First-principles data

compound; space group; system; theory; remark; result
InGaZnO4; P2/m; gallium–oxygen divacancy (Va_Ga–Va_O), with an ordered cation distribution, O site with local environment 2 Ga + 2 Zn, mean neighbour distance 1.99 Å, net spin moment 1 μB when the charge is +2 and 2 μB when it is +1, in a metastable geometry when it is +2; HISS; "may be a broken-symmetry spin state; one charge is never the lowest (negative U)"; "mass-weighted displacement ΔQ between the charge states (+2/+1) 3.09 amu^½ Å; largest displacement of an atom between the charge states (+2/+1) 0.15 Å"
α-quartz SiO2; P3221; As on O's site, net spin 1 μB at charge +2 and 0 μB at charge +1, in a metastable form at charge +2; HSE06; "the spin is unsure; a lower state was found"; "mass-weighted displacement ΔQ between the charge states (+2/+1) 7.10 amu^½ Å; largest displacement of an atom between the charge states (+2/+1) 0.53 Å"
monoclinic ZrO2; P21/c; Co atom occupying a Zr lattice site (Co_Zr), N↑ − N↓ equivalent to 5 μB at q = +2 and 4 μB at q = +1; HISS; "the same atoms are lower as another defect; the spin is unsure"; "mass-weighted displacement ΔQ between the charge states (+2/+1) 3.80 amu^½ Å; largest displacement of an atom between the charge states (+2/+1) 0.32 Å"
4H-SiC; P63mc; W on Si's site, on the quasi-cubic site of Si, net spin 0 μB at charge +2 and 1 μB at charge +1; HSE06; -; "mass-weighted displacement ΔQ between the charge states (+2/+1) 0.69 amu^½ Å; largest displacement of an atom between the charge states (+2/+1) 0.05 Å"
monoclinic HfO2; P21/c; Co on Hf's site, net spin 5 μB at charge 0 and 4 μB at charge -1; DD-r2SCAN; the same atoms are lower as another defect; "mass-weighted displacement ΔQ between the charge states (0/-1) 3.42 amu^½ Å; largest displacement of an atom between the charge states (0/-1) 0.24 Å"
interstitial H near the interface of amorphous Al2O3 on amorphous SiO2; -; 2.1 Å into the amorphous Al2O3 from interface 1, bonded to 1 O at charge +1, bonded to 2 Al at charge -1; HSE06; "one site in one model; its depth differs with its charge; this method missed its lab check; includes rebonding"; mass-weighted displacement ΔQ between the charge states (+1/-1) 8.5 amu^½ Å
diamond cubic Si; -; substitutional Mg dopant (Mg_Si), N↑ − N↓ equivalent to 3 μB at q = +1 and 2 μB at q = 0; HISS; the spin is unsure; "mass-weighted displacement ΔQ between the charge states (+1/0) 1.35 amu^½ Å; largest displacement of an atom between the charge states (+1/0) 0.13 Å"
zincblende Si0.5Ge0.5; -; complex of a B atom occupying a Si lattice site and a vacant Ge site (B_Si–Va_Ge), ordered alloy, total magnetic moment 1 μB for q = 0 and 0 μB for q = -1; HISS; "the same atoms are lower as another defect; the spin is unsure"; "mass-weighted displacement ΔQ between the charge states (0/-1) 5.43 amu^½ Å; largest displacement of an atom between the charge states (0/-1) 0.50 Å"
diamond-cubic Ge; Fd-3m; S on Ge's site, net spin 0 μB at charge +2 and 1 μB at charge +1; HISS; -; "mass-weighted displacement ΔQ between the charge states (+2/+1) 0.73 amu^½ Å; largest displacement of an atom between the charge states (+2/+1) 0.02 Å"
interstitial hydrogen near the interface between Si4O5N2 and Si(001); -; interface 1, 0.1 Å deep in Si, 1 bonded N neighbours when charged +1, 1 bonded Si when charged -1; HSE06; "one site in one model; this method missed its lab check; includes rebonding"; mass-weighted displacement ΔQ between the charge states (+1/-1) 5.3 amu^½ Å
beta-Si3N4; -; Fe atom occupying a Si lattice site (Fe_Si), N↑ − N↓ equivalent to 5 μB at q = -1 and 4 μB at q = -2; HSE06; -; "mass-weighted displacement ΔQ between the charge states (-1/-2) 0.74 amu^½ Å; largest displacement of an atom between the charge states (-1/-2) 0.07 Å"
wurtzite GaN; P63mc; F atom occupying a N lattice site (F_N), N↑ − N↓ equivalent to 1 μB at q = +1 and 0 μB at q = 0; DD-r2SCAN; one charge is never the lowest (negative U); "mass-weighted displacement ΔQ between the charge states (+1/0) 5.19 amu^½ Å; largest displacement of an atom between the charge states (+1/0) 0.47 Å"
V_O defect in the interface region of a-HfO2 on a-SiO2; -; z = 3.1 Å into a-SiO2 (z = 0 at interface 1), bonding neighbors: 2 Si; HSE06; "one site in one model; this method missed its lab check; includes rebonding"; mass-weighted displacement ΔQ between the charge states (+2/0) 19.7 amu^½ Å
α-Al2O3; -; Rh interstitial (Rh_i), N↑ − N↓ equivalent to 2 μB at q = +1 and 1 μB at q = 0; DD-r2SCAN; -; "mass-weighted displacement ΔQ between the charge states (+1/0) 5.69 amu^½ Å; largest displacement of an atom between the charge states (+1/0) 0.47 Å"
diamond (C); -; H interstitial (H_i), N↑ − N↓ equivalent to 0 μB at q = +1 and 1 μB at q = 0; HSE06; -; "mass-weighted displacement ΔQ between the charge states (+1/0) 1.04 amu^½ Å; largest displacement of an atom between the charge states (+1/0) 0.56 Å"
V_N defect in the interface region of SiO2 on GaN(1-100); -; depth 4.4 Å in GaN from interface 2, 4 Ga nearest neighbours; HSE06; "one site in one model; this method missed its lab check"; mass-weighted displacement ΔQ between the charge states (+3/+1) 7.9 amu^½ Å
near-interface H_i at the GaN(0001)/pseudomorphic Al0.25Ga0.75N interface; -; 0.1 Å into the Al0.25Ga0.75N from interface 2, the N face, (000-1), of GaN against Al0.25Ga0.75N, bonded to 1 Ga + 1 N at charge +1, bonded to 1 Al + 2 Ga at charge -1; HSE06; "one site in one model; its depth differs with its charge; this method missed its lab check; includes rebonding"; mass-weighted displacement ΔQ between the charge states (+1/-1) 7.5 amu^½ Å
H interstitial at the interface of coherently strained Si0.5Ge0.5 on Si(001); -; depth 4.2 Å in Si0.5Ge0.5 (interface 1), 2-fold Si coordination for q = +1, 1-fold for q = -1; HSE06; "one site in one model; this method missed its lab check; includes rebonding"; mass-weighted displacement ΔQ between the charge states (+1/-1) 5.7 amu^½ Å
V_O defect in the interface region of a-Al2O3 on a-InGaZnO4; -; z = 2.0 Å into a-Al2O3 (z = 0 at interface 2), bonding neighbors: 2 Al; HSE06; "one site in one model; one charge is only metastable; not converged with the cell's size; a lower structure may be missing; this method missed its lab check; includes rebonding"; mass-weighted displacement ΔQ between the charge states (+2/0) 18.3 amu^½ Å
O vacancy near the interface between amorphous SiO2 and monolayer MoS2, SiO2 on top; -; z = 2.7 Å into a-SiO2 (z = 0 at interface 1), bonding neighbors: 2 Si; HSE06+D3(BJ); "one site in one model; not converged with the cell's size; this method missed its lab check; includes rebonding"; mass-weighted displacement ΔQ between the charge states (+2/0) 33.2 amu^½ Å
wurtzite AlN; P63mc; C atom occupying a N lattice site (C_N), N↑ − N↓ equivalent to 1 μB at q = +4 and 0 μB at q = +3; r2SCAN; "it has rearranged away from the named sites; one charge is never the lowest (negative U); the spin is unsure; an unsure charge correction; one charge would lose its carrier to a band"; "mass-weighted displacement ΔQ between the charge states (+4/+3) 2.67 amu^½ Å; largest displacement of an atom between the charge states (+4/+3) 0.37 Å"
zincblende InP; F-43m; vacant In site (Va_In), N↑ − N↓ equivalent to 2 μB at q = -1 and 1 μB at q = -2; r2SCAN; "the same atoms are lower as another defect; the spin is unsure"; "mass-weighted displacement ΔQ between the charge states (-1/-2) 3.59 amu^½ Å; largest displacement of an atom between the charge states (-1/-2) 0.28 Å"
ordered Hf0.5Zr0.5O2; Pc; Pt atom occupying a Hf lattice site (Pt_Hf), N↑ − N↓ equivalent to 1 μB at q = -5 and 0 μB at q = -6; HISS; "it has rearranged away from the named sites; one charge is never the lowest (negative U); an unsure charge correction"; "mass-weighted displacement ΔQ between the charge states (-5/-6) 3.48 amu^½ Å; largest displacement of an atom between the charge states (-5/-6) 0.17 Å"
Si2N2O; Cmc21; H interstitial (H_i), N↑ − N↓ equivalent to 1 μB at q = 0 and 0 μB at q = -1; DD-r2SCAN; one charge is never the lowest (negative U); "mass-weighted displacement ΔQ between the charge states (0/-1) 3.51 amu^½ Å; largest displacement of an atom between the charge states (0/-1) 1.43 Å"